HSE06 on r2SCAN geometries gives an O atom (bonded to 1 Ga and 2 Zn; 2.52 Å from the defect) at interstitial H (charge -1; as H on metal; nearest metals Ga at 1.6 Å, Zn at 2.2 Å, Ga at 2.5 Å, Zn at 2.9 Å and Zn at 3.0 Å) in a-GaZnO (Ga:Zn = 1:1) (remark: such values missed their lab check; a learned potential made the glass; usually not the lowest form at this charge) a ¹⁷O QCC (C_Q) of -3.76 MHz.